First-principles data

1. PdScSb, (110)-cut slab, thickness t ≈ 9 Å (ordered-cell indices): GGA-PBE E_vac − E_CBM 3.72 eV
2. PbMgSSe(11-20) in No. 160, 8.1 Å thick film: GGA-PBE E_vac − E_CBM 3.24 eV
3. WMoS4 in No. 12, isolated sheet, 1 ML: DFT-LDA E_vac − E_CBM 4.25 eV
4. SiGeC2(100) in No. 115, H-passivated thin film, t = 7.9 Å: SCAN E_vac − E_CBM 2.46 eV